compound & symmetry & case & theory & result \\
\hline
KPS & P2$_1$/m & - & PBE0 & theoretical bandgap energy 1.86 eV \\
sodium lithium molybdenum fluoride NaLi$_2$MoF$_6$ & R$\bar{3}$ & ε_[0001] = +1.5%, uniaxial & hybrid DFT (HSE06) & net magnetization 0.30 μB/atom \\